Computed values

| compound | symmetry | case | functional | remark | result | observed |
|---|---|---|---|---|---|---|
| Hg2Cd2MgS5 | Imm2, No. 44 | (1 0 0) face, 4.1 Å thick film | PBEsol | - | surface energy 0.32 J m-2 | - |
| V2CS | P63/mmc, No. 194 | Cr(V), 1 out of 16 | MACE-MPA-0 (machine-learned potential) | - | energy of substitution 0.95 eV | - |
| Hf3GeO8 | P2/m, No. 10 | neutral Vac(Hf) (site 2 of 2), calculated in a cell of 24 atoms | CAM-B3LYP | - | calculated gap between the highest occupied and lowest unoccupied levels 4.718 eV; net spin magnetisation per cell 4 μ_B; largest on-site spin moment 0.786 μ_B | - |
| Ga3Pt4Ba2Sb | C222, No. 21 | - | AM05 | - | average DOS within approximately ±0.4 eV of the Fermi level 0.427 states/eV per atom | - |
| ZnP2 | Pna21 | As substituting for P (site 1 of 2), 1 in 16 | HSE06 | - | calculated widest gap in the density of states around E_F 2.076 eV; calculated gap between the highest occupied and lowest unoccupied levels 2.076 eV | undoped ZnP2 (black modification (type 2)): band gap = 1.6 eV (single crystal, 2 K, from C exciton series, E parallel to c) |
| Ti4RuPd | P4/mmm | (101) surface, 11.7 Å film | r²SCAN | - | E_vac − E_F 3.34 eV | - |
| Pt2Sr2Sb3As | Amm2, No. 38 | - | PET-OMat-S (machine-learned potential) | - | Voigt–Reuss–Hill shear modulus 19.48 GPa; polycrystalline Young's modulus (Hill) 53.02 GPa; highest Gamma-point phonon wavenumber of the calculated cell 174.1 cm⁻¹; Hill-averaged Poisson ratio 0.361; polycrystalline longitudinal sound velocity 3.352 km/s; transverse wave speed c_T in a polycrystalline solid 1.564 km/s | - |
| Ag2CaBaTeSF2 | Imm2, No. 44 | - | HSE06 | - | average volume per atom 21.3 Å³/atom | - |
| ordered GaAs0.5Sb0.5 | P1, No. 1 | - | HSE06 | - | calculated widest gap in the density of states around E_F 0.753 eV; calculated gap between the highest occupied and lowest unoccupied levels 0.753 eV | GaAs0.5Sb0.5 (alloy, F-43m): band gap = 0.81 eV |
| Nb2Ti2ZrN5 | I4mm, No. 107 | - | PBEsol | - | average volume per atom 10.4 Å³/atom | - |
| Ga4Pt3IrLa2 | C222, No. 21 | In(Ga) (site 3 of 3), 1 out of 12 | PBEsol | - | energy of substitution 1.05 eV | - |
| Al3In2As2Sb3 | Cm, No. 8 | - | r²SCAN | - | calculated widest gap in the density of states around E_F 0.625 eV; calculated gap between the highest occupied and lowest unoccupied levels 0.625 eV | - |
| Ni4Pd3Co | C2/m, No. 12 | Zn(Co), 1 out of 4 | r²SCAN | - | average DOS within approximately ±0.4 eV of the Fermi level 0.988 states/eV per atom; spin polarization ratio near the Fermi energy -69.84 %; net spin magnetisation per cell 22.15 μ_B; largest on-site spin moment 2.199 μ_B | - |
| antiperovskite TlCa3N | - | Cd(Ca), 1 out of 24 | HSE06 | doubtful | energy of substitution 1.29 eV | - |
| CrTiN | P4/nmm, No. 129 | neutral Vac(Cr), calculated in a cell of 24 atoms | HSEsol | doubtful | net spin magnetisation per cell 3.519 μ_B; largest on-site spin moment 2.960 μ_B | - |
| AuCu3Ni5 | Imm2, No. 44 | - | MACE-MPA-0 (machine-learned potential) | - | transverse wave speed c_T in a polycrystalline solid 2.548 km/s; θ_D^el 370.4 K | - |